## Ba2SrTi3O9 (Cmm2, #35)
r²SCAN results
nearest-neighbour Ti–O distance: 1.84 angstrom
nearest-neighbour Sr–O distance: 2.71 angstrom
nearest-neighbour Ba–O distance: 2.78 angstrom

## Sr2ZnPdO5 (Cmc2_1, #36)
r²SCAN results
nearest-neighbour Zn–O distance: 1.87 angstrom
nearest-neighbour Pd–O distance: 2.01 angstrom
nearest-neighbour Sr–O distance: 2.44 angstrom

## MgZnO2 (P3m1)
r²SCAN results
nearest-neighbour Zn–O distance: 1.86 angstrom
nearest-neighbour Mg–O distance: 1.98 angstrom

## ZnSb2F12 (zinc hexafluoroantimonate) (P-1, #2)
r²SCAN+rVV10 results
nearest-neighbour Sb–F distance: 1.85 angstrom
nearest-neighbour Zn–F distance: 2.02 angstrom

## LiSrAs (Pnma, #62)
r²SCAN results
nearest-neighbour Li–As distance: 2.68 angstrom
nearest-neighbour Li–Sr distance: 3.15 angstrom

## Mg3VO4 (Cmmm)
r²SCAN+U results
nearest-neighbour Mg–O distance: 2.08 angstrom
nearest-neighbour V–O distance: 2.15 angstrom

## WO3 (tungstic oxide) (Pbcm, #57)
r²SCAN results
nearest-neighbour W–O distance: 1.76 angstrom

## K2PtAs2 (Cmcm)
r²SCAN+rVV10 results
NN As–As separation: 2.43 angstrom
nearest-neighbour Pt–As distance: 2.51 angstrom
nearest-neighbour K–Pt distance: 3.27 angstrom
nearest-neighbour K–As distance: 3.29 angstrom

## La4Cu6MnS10 (P-1)
r²SCAN results
nearest-neighbour Cu–S distance: 2.26 angstrom
nearest-neighbour Mn–S distance: 2.56 angstrom
nearest-neighbour La–S distance: 2.88 angstrom

## Ti2VO4 (Fdd2)
r²SCAN+U results
nearest-neighbour Ti–O distance: 1.94 angstrom
nearest-neighbour V–O distance: 2.07 angstrom

## Ag2CdSiSe2S2 (Fmm2, #42)
r²SCAN results
nearest-neighbour Si–S distance: 2.15 angstrom
nearest-neighbour Si–Se distance: 2.29 angstrom
nearest-neighbour Ag–S distance: 2.53 angstrom
nearest-neighbour Cd–S distance: 2.60 angstrom

## Mg3ZnO4 (R-3m)
r²SCAN results
nearest-neighbour Mg–O distance: 2.09 angstrom
nearest-neighbour Zn–O distance: 2.13 angstrom

## ScSbSe3 (R3m)
r²SCAN+rVV10 results
nearest-neighbour Sc–Se distance: 2.63 angstrom
nearest-neighbour Sb–Se distance: 2.75 angstrom

## Sr3B6O11F2 (P21)
r²SCAN results
nearest-neighbour B–O distance: 1.36 angstrom
nearest-neighbour Sr–F distance: 2.43 angstrom

## hcp cobalt metal (P6_3/mmc, #194)
r²SCAN results
NN Co–Co separation: 2.46 angstrom

## Ho2ZnS4 (Pnma, #62)
r²SCAN results
nearest-neighbour Zn–S distance: 2.28 angstrom
nearest-neighbour Ho–S distance: 2.70 angstrom

## AlWO4 (P21/c)
r²SCAN+U results
nearest-neighbour Al–O distance: 1.91 angstrom
nearest-neighbour W–O distance: 1.93 angstrom

## Zr3As2 (Pnma, #62)
r²SCAN results
nearest-neighbour Zr–As distance: 2.70 angstrom

## YScO3 (yttrium orthoscandate) (R-3, #148)
r²SCAN results
nearest-neighbour Sc–O distance: 2.09 angstrom
nearest-neighbour Y–O distance: 2.21 angstrom

## K2PdP2 (Cmcm, #63)
r²SCAN+rVV10 results
NN P–P separation: 2.17 angstrom
nearest-neighbour Pd–P distance: 2.41 angstrom
nearest-neighbour K–P distance: 3.23 angstrom

## Zn4O3S (I-42m, #121)
r²SCAN results
nearest-neighbour Zn–O distance: 1.98 angstrom
nearest-neighbour Zn–S distance: 2.27 angstrom

## Cu(OH)F (P21/c)
r²SCAN+rVV10 results
nearest-neighbour O–H distance: 0.99 angstrom
nearest-neighbour H–F distance: 1.57 angstrom
nearest-neighbour Cu–F distance: 1.93 angstrom

## AlVO4 (Cmcm)
r²SCAN results
nearest-neighbour V–O distance: 1.65 angstrom
nearest-neighbour Al–O distance: 1.89 angstrom

## AuAlSe2 (Ibam, #72)
r²SCAN+rVV10 results
nearest-neighbour Al–Se distance: 2.42 angstrom
nearest-neighbour Au–Se distance: 2.45 angstrom

## Tl2AlF5 (Cmcm, #63)
r²SCAN results
nearest-neighbour Al–F distance: 1.79 angstrom
nearest-neighbour Tl–F distance: 2.90 angstrom

## AuRhS2 (R-3m, #166)
r²SCAN results
nearest-neighbour Au–S distance: 2.30 angstrom
nearest-neighbour Rh–S distance: 2.37 angstrom

## TiPd4Al5 (P4/mmm, #123)
r²SCAN results
nearest-neighbour Pd–Al distance: 2.63 angstrom
nearest-neighbour Ti–Al distance: 2.82 angstrom

## Ag2MgP2S6 (C2/c, #15)
r²SCAN+rVV10 results
nearest-neighbour P–S distance: 2.03 angstrom
nearest-neighbour Ag–S distance: 2.47 angstrom
nearest-neighbour Mg–S distance: 2.58 angstrom

## Cd2SeS (I-42d, #122)
r²SCAN+rVV10 results
nearest-neighbour Cd–S distance: 2.54 angstrom
nearest-neighbour Cd–Se distance: 2.64 angstrom

## GaAl2As3 (Cc, #9)
r²SCAN results
nearest-neighbour Al–As distance: 2.46 angstrom
nearest-neighbour Ga–As distance: 2.46 angstrom

## Ba2GeP2 (P2_1/c, #14)
r²SCAN+rVV10 results
nearest-neighbour Ge–P distance: 2.29 angstrom
nearest-neighbour Ba–P distance: 3.20 angstrom

## Gd(NO3)(OH)2 (P2_1, #4)
r²SCAN+rVV10 results
nearest-neighbour H–O distance: 0.97 angstrom
nearest-neighbour N–O distance: 1.22 angstrom
nearest-neighbour Gd–O distance: 2.35 angstrom